Formula & Space group & Functional & Remark & Mixing energy relative to BaSrTi2O6 and BaCaTi2O6 in the P4/mmm structure [meV/atom] \\
\hline
Ba2SrCaTi4O12 & I4/mmm & r2SCAN meta-GGA & doubtful: it includes the strain energy of another functional's geometry & 1.001 \\